- monoclinic ordered In0.25Ga0.75P (Cm, No. 8): PBEsol V/N 21 Å^3/atom
- orthorhombic TaNbO5 (Pmm2, No. 25): MACE-MPA-0 (machine-learned potential) (remark: doubtful) V/N 13 Å^3/atom
- cubic SrPbZrTiO6 (F-43m, No. 216), (001)-plane biaxial strain: +2.4%: PBE V/N 14 Å^3/atom
- monoclinic ordered Hf0.75Ti0.25O2 (P2/m, No. 10): SCAN V/N 12 Å^3/atom
- rhombohedral ordered PbS0.5Se0.5 (R-3m, No. 166), (10-10)-plane biaxial strain: -1.2%: PET-OMAD-S (machine-learned potential) V/N 27 Å^3/atom
- cubic Hf3Ge (Pm-3n, No. 223): PBE V/N 20 Å^3/atom
- monoclinic Zn10SSe8Te (Cm, No. 8), (001)-plane biaxial strain: -1%: PBE+D3(BJ) V/N 23 Å^3/atom
- trigonal ordered MoS0.25Se1.75 (P3m1, No. 156), (0001)-plane biaxial strain: -0.8%: SevenNet-l3i5+D3(BJ) (machine-learned potential) V/N 19 Å^3/atom
- Cd2Zn6S7Se (Cm): Stillinger-Weber (force field) V/N 21 Å^3/atom
- BaLaAlO4 (I4mm): SevenNet-0 (machine-learned potential) V/N 14 Å^3/atom
- tetragonal ZrSi5N8 (I-4, No. 82): PBE V/N 11 Å^3/atom
- trigonal ordered In0.5Ga0.5N (P3m1, No. 156), (0001)-plane biaxial strain: +3%: PBEsol V/N 14 Å^3/atom
- WMo2CrN4 (P-3m1): MACE-MPA-0 (machine-learned potential) V/N 10 Å^3/atom
- orthorhombic Al6P5As (C222, No. 21): GFN1-xTB (tight binding) V/N 21 Å^3/atom
- tetragonal ordered InSb0.5As0.5 (P-4m2, No. 115): PBEsol V/N 31 Å^3/atom
- monoclinic Cd3ZnSSe3 (Pm, No. 6), (001)-plane biaxial strain: +0.8%: PET-OMat-S (machine-learned potential) V/N 28 Å^3/atom
- rhombohedral RuCo3Si4 (R3, No. 146), (0001)-plane biaxial strain: +2%: PBE V/N 12 Å^3/atom
- monoclinic Ru2Pt (C2/m, No. 12): MACE-MPA-0 (machine-learned potential) V/N 14 Å^3/atom
- cubic SrCuSb (F-43m, No. 216): PBE V/N 26 Å^3/atom
- monoclinic Ga7AlP3As5 (Cm, No. 8): PET-OMAD-S+D3(BJ) (machine-learned potential) V/N 21 Å^3/atom
- orthorhombic ordered MoS0.5Te1.5 (Imm2, No. 44), (010)-plane biaxial strain: +1%: r²SCAN+rVV10 V/N 24 Å^3/atom
- Zr2VRu3Si3 (Amm2), +2.4% biaxial strain in the (001) plane: MACE-MPA-0 (machine-learned potential) V/N 16 Å^3/atom
- monoclinic CoAl (C2/m, No. 12): PBE V/N 12 Å^3/atom
- Li2MgIn (Fm-3m): LDA V/N 17 Å^3/atom